Simulation summary

[HSE06] orthorhombic GaAlS2Te (Imm2), 1 + 1 superlattice: density = 3.692 g/cm³, lattice constant a = 7.109 Å, lattice constant b = 7.142 Å, mean distance from Ga to its 4 nearest neighbours = 2.391 Å, mean distance from Al to its 4 nearest neighbours = 2.362 Å
[r²SCAN] tetragonal Au3RhTiHf (P4mm), 1 + 1 superlattice: density = 15.00 g/cm³, mean distance to the nearest neighbour = 2.773 Å, lattice constant a = 3.435 Å, lattice constant c = 8.635 Å, mean distance from Hf to its 10 nearest neighbours = 2.845 Å, mean distance from Ti to its 10 nearest neighbours = 2.811 Å
[r²SCAN] HfTiInGa (P4mm): density = 9.241 g/cm³, mean distance to the nearest neighbour = 2.849 Å, lattice constant a = 2.981 Å, lattice constant c = 8.311 Å, mean distance from Ga to its 12 nearest neighbours = 2.877 Å
[PBEsol] tetragonal ordered Y3Hf0.5Ti0.5O (P4/mmm), 1 + 1 superlattice: density = 6.197 g/cm³, mean distance to the nearest neighbour = 2.561 Å, lattice constant a = 6.705 Å, lattice constant c = 4.719 Å, mean distance from Hf to its 12 nearest neighbours = 3.351 Å, mean distance from Ti to its 12 nearest neighbours = 3.344 Å
[r²SCAN] rhombohedral Au2NiSr (R3m): density = 10.00 g/cm³, mean distance to the nearest neighbour = 2.693 Å, lattice constant a = 4.461 Å, lattice constant c = 15.62 Å, mean distance from Au to its 6 nearest neighbours = 2.685 Å
[r2SCAN+D3(BJ)] orthorhombic VHfW2S8 (Pmm2), 1 + 1 superlattice: density = 6.285 g/cm³, mean distance to the nearest neighbour = 2.405 Å, lattice constant a = 3.245 Å, lattice constant b = 12.26 Å, lattice constant c = 5.667 Å, mean distance from V to its 6 nearest neighbours = 2.375 Å
[HSE06] NaSrZnBi (F-43m): density = 5.319 g/cm³, mean distance to the nearest neighbour = 3.392 Å, lattice constant a = 7.834 Å, mean distance from Zn to its 8 nearest neighbours = 3.392 Å
[PBEsol] rhombohedral NiMnPdCo (R3m), 1 + 1 superlattice (remark: doubtful): density = 10.06 g/cm³, mean distance to the nearest neighbour = 2.443 Å, lattice constant a = 2.544 Å, lattice constant c = 24.66 Å, mean distance from Ni to its 12 nearest neighbours = 2.545 Å, mean distance from Mn to its 12 nearest neighbours = 2.526 Å
[r²SCAN] rhombohedral Zn5CdSe6 (R3): density = 5.334 g/cm³, mean distance to the nearest neighbour = 2.468 Å, lattice constant a = 7.024 Å, lattice constant c = 19.96 Å, mean distance from Se to its 4 nearest neighbours = 2.489 Å
[HSE06] monoclinic AgLi3H4S4 (P2): density = 2.196 g/cm³, mean distance to the nearest neighbour = 1.733 Å, lattice constant a = 5.651 Å, lattice constant b = 5.654 Å, lattice constant c = 6.180 Å, β of the conventional cell = 91.76 °
[r²SCAN] tetragonal ordered Al0.5Ga0.5Te (P4/mmm), 1 + 1 superlattice: density = 5.831 g/cm³, mean distance to the nearest neighbour = 2.922 Å, lattice constant a = 4.132 Å, lattice constant c = 5.870 Å, mean distance from Ga to its 6 nearest neighbours = 2.926 Å, mean distance from Al to its 6 nearest neighbours = 2.926 Å
[r²SCAN] tetragonal InTlHf2Sc4 (P4/mmm), 2 + 2 superlattice: density = 7.755 g/cm³, mean distance to the nearest neighbour = 3.128 Å, lattice constant a = 3.308 Å, lattice constant c = 33.51 Å, mean distance from In to its 12 nearest neighbours = 3.175 Å, mean distance from Tl to its 12 nearest neighbours = 3.186 Å
[r²SCAN] monoclinic ordered Mo0.5W0.5Pt2Pd2 (P2/m), 1 + 1 superlattice: density = 16.39 g/cm³, mean distance to the nearest neighbour = 2.718 Å, lattice constant a = 6.174 Å, lattice constant b = 3.887 Å, lattice constant c = 6.273 Å, β of the conventional cell = 90.71 °
[r²SCAN] MnZnMo2O8 (P-1), 2 + 2 superlattice: density = 5.494 g/cm³, mean distance to the nearest neighbour = 1.863 Å, lattice constant a = 4.716 Å, lattice constant b = 5.738 Å, lattice constant c = 9.832 Å, mean distance from Zn to its 6 nearest neighbours = 2.113 Å
[HSE06] tetragonal Na2K2PoTe (P4/nmm), 2 + 2 superlattice: density = 3.504 g/cm³, mean distance to the nearest neighbour = 3.309 Å, lattice constant a = 5.099 Å, lattice constant c = 16.79 Å, mean distance from Po to its 9 nearest neighbours = 3.497 Å, mean distance from Te to its 9 nearest neighbours = 3.455 Å
[r²SCAN] triclinic ordered Hf1.5Zr1.5Pt2Ni (P-1), 2 + 2 superlattice: density = 13.07 g/cm³, mean distance to the nearest neighbour = 2.718 Å, lattice constant a = 5.380 Å, lattice constant b = 8.508 Å, lattice constant c = 9.546 Å, mean distance from Hf to its 7 nearest neighbours = 2.784 Å
[PBEsol] Sc6Ru4FeCo (Pmmm), 1 + 1 superlattice: density = 6.995 g/cm³, mean distance to the nearest neighbour = 2.707 Å, lattice constant a = 3.164 Å, lattice constant b = 4.436 Å, lattice constant c = 13.34 Å, mean distance from Co to its 8 nearest neighbours = 2.712 Å
[r²SCAN] orthorhombic CuLiSr2P2 (Pmm2), 1 + 1 superlattice: density = 3.949 g/cm³, mean distance to the nearest neighbour = 2.653 Å, lattice constant a = 4.170 Å, lattice constant b = 4.284 Å, lattice constant c = 7.244 Å, mean distance from Cu to its 3 nearest neighbours = 2.384 Å
[r²SCAN] orthorhombic PbSiGe6C2 (Pmm2), 2 + 2 superlattice: density = 6.197 g/cm³, mean distance to the nearest neighbour = 2.221 Å, lattice constant a = 3.425 Å, lattice constant b = 20.84 Å, lattice constant c = 5.218 Å, mean distance from Si to its 4 nearest neighbours = 2.323 Å
[r²SCAN] monoclinic ordered Hf0.5Zr0.5Ge (P2_1/m), 4 + 4 superlattice: density = 9.324 g/cm³, mean distance to the nearest neighbour = 2.690 Å, lattice constant a = 7.031 Å, lattice constant b = 3.917 Å, lattice constant c = 10.73 Å, β of the conventional cell = 90.01 °
[r2SCAN+rVV10] monoclinic TaHfTeSSe2 (Pm), 1 + 1 superlattice: density = 7.805 g/cm³, mean distance to the nearest neighbour = 2.605 Å, lattice constant a = 6.286 Å, lattice constant b = 3.620 Å, lattice constant c = 12.66 Å, β of the conventional cell = 90.05 °
[PBEsol] orthorhombic PtFe3 (Pmmn) (remark: doubtful): density = 12.78 g/cm³, mean distance to the nearest neighbour = 2.498 Å, lattice constant a = 4.121 Å, lattice constant b = 5.045 Å, lattice constant c = 4.532 Å, mean distance from Fe to its 12 nearest neighbours = 2.552 Å
[r²SCAN] tetragonal Ni8IrCoNb2 (P-4m2), 1 + 1 superlattice: density = 10.53 g/cm³, mean distance to the nearest neighbour = 2.445 Å, lattice constant a = 4.659 Å, lattice constant c = 6.586 Å, mean distance from Ir to its 16 nearest neighbours = 2.765 Å, mean distance from Co to its 16 nearest neighbours = 2.757 Å
[r²SCAN] orthorhombic VNbZr2C2N2 (Pmm2), 1 + 1 superlattice: density = 7.007 g/cm³, mean distance to the nearest neighbour = 2.197 Å, lattice constant a = 3.085 Å, lattice constant b = 5.350 Å, lattice constant c = 5.432 Å, mean distance from Nb to its 6 nearest neighbours = 2.274 Å